- α-GaN, substitutional B impurity at the Ga site adjacent to the Ga vacancy, charge -2, spin 1/2, about C1 symmetry, nucleus: Ga with 4 N at 1.93 to 1.99 Å, 1.99 Å from the atom with the most spin: DD-PBE0 on HSE06 geometries (remark: the isotropic part lacks core polarization) ⁶⁹Ga isotropic hyperfine coupling -95.6 MHz, Ga-69 dipolar hyperfine constant A_dip (A∥ = A_iso + 2A_dip) -1.56 MHz
- monoclinic Ga₂O₃, O interstitial, charge +1, spin 1/2, about C1 symmetry, nucleus: Ga with 6 O at 1.92 to 2.06 Å, 2.94 Å from the atom with the most spin: HSE06 hybrid DFT (remark: the isotropic part lacks core polarization) ⁶⁹Ga isotropic hyperfine coupling -19.2 MHz, Ga-69 dipolar hyperfine constant A_dip (A∥ = A_iso + 2A_dip) 0.11 MHz